{"compound": "MoRuGe", "space_group": "P-6m2", "method": "DFT (PBEsol)", "B0 [GPa]": 255}
{"compound": "Rb2LiMnH6", "space_group": "P-3m1", "method": "DFT-LDA", "B0 [GPa]": 20}
{"compound": "InBiS3", "space_group": "R3m, rhombohedral", "method": "rVV10", "B0 [GPa]": 39}
{"compound": "K2BaTa2O7", "space_group": "I4/mmm", "method": "DFT-LDA", "B0 [GPa]": 123}
{"compound": "Ga3Co4W", "space_group": "P4/mmm, tetragonal", "method": "DFT (PBEsol)", "B0 [GPa]": 226}
{"compound": "Ag3Rb2FrSb2", "space_group": "R-3m, rhombohedral", "method": "PET-MAD-S 1.6 (machine-learned potential)", "B0 [GPa]": 19}
{"compound": "CoIr4Mo3", "space_group": "Cmm2, orthorhombic", "method": "MACE-MPA-0 (machine-learned potential)", "B0 [GPa]": 275}
{"compound": "Pd5PbGe", "space_group": "P4/mmm", "method": "HSEsol", "B0 [GPa]": 169}
{"compound": "RuScNa2O6", "space_group": "Fm-3m, cubic", "method": "DFT (PBEsol)", "B0 [GPa]": 148}
{"compound": "In2Ni3PtZr2", "space_group": "P-4m2, tetragonal", "method": "DFT (PBEsol)", "B0 [GPa]": 163}
{"compound": "Ni2B3", "space_group": "P6_3/mmc, hexagonal", "method": "HSE06 hybrid DFT", "B0 [GPa]": 247}
{"compound": "CoFe2YC", "space_group": "P4/mmm, tetragonal", "method": "SevenNet-l3i5 (machine-learned potential)", "remark": "doubtful: the cell is unstable against strain in DFT", "B0 [GPa]": 233}
{"compound": "Fe2LaSi2N", "space_group": "Cmmm, orthorhombic", "method": "MACE-MPA-0 (machine-learned potential)", "remark": "not the ground state; doubtful", "B0 [GPa]": 143}
{"compound": "PbSrSCl2", "space_group": "P2/m, monoclinic", "method": "rVV10", "B0 [GPa]": 26}
{"compound": "fcc Pt", "method": "SevenNet-l3i5 (machine-learned potential)", "B0 [GPa]": 248, "experiment": "bulk modulus 278.3 GPa (fcc)"}
{"compound": "C4H5N3Te", "space_group": "P-1, triclinic", "method": "HSE06+D3(BJ)", "B0 [GPa]": 13}